DFT results

[DFT-r2SCAN] AlSi3C3N in P3m1: Debye mean of the sound speeds = 8.12 km/s, highest sound speed in any direction = 12.69 km/s, lowest sound speed in any direction = 6.64 km/s, acoustic impedance of a polycrystal = 38.4 MRayl, least lattice thermal conductivity at 300 K by Cahill's model = 1.71 W/(m K)
[DFT-r2SCAN] CsPaSe3 in Pm-3m: Debye mean of the sound speeds = 2.42 km/s, highest sound speed in any direction = 4.70 km/s, lowest sound speed in any direction = 1.79 km/s, acoustic impedance of a polycrystal = 23.9 MRayl, least lattice thermal conductivity at 300 K by Cahill's model = 0.44 W/(m K)